Computed values

[r2SCAN+rVV10] V₂Se₃ in C2/m: V 3d orbital occupancy per atom = 3.9, VBM-referenced center of mass of the occupied V 3d partial DOS = -1.90 eV, Se 4p orbital occupancy per atom = 4.4, VBM-referenced center of mass of the occupied Se 4p partial DOS = -3.23 eV